Calculations on an H on metal at an O vacancy holding one H (charge -1; with two electrons trapped on metals) in amorphous gallium zinc oxide with an atomic Ga:Zn ratio of 1:1 with HSE06 on r²SCAN geometries (remark: such values missed their lab check, which had only other elements; a learned potential made the glass; some sites may ionize in a larger cell; some sites aren't minima in HSE06; some sites include a lasting rearrangement of the glass) yield a size of the quadrupole coupling C_Q of ²H (mean over 27 sites) of 0.072 MHz, a size of the quadrupole coupling C_Q of ²H (lowest of 27 sites) of 0.044 MHz, a size of the quadrupole coupling C_Q of ²H (highest of 27 sites) of 0.092 MHz, a scatter (1σ) of the size of the quadrupole coupling C_Q of ²H (over 27 sites) of 0.012 MHz, a size of the quadrupole coupling C_Q of ²H (mean over the 3 sites where it's bonded to 1 Ga) of 0.078 MHz and a size of the quadrupole coupling C_Q of ²H (mean over the 4 sites where it's bonded to 2 Ga) of 0.082 MHz.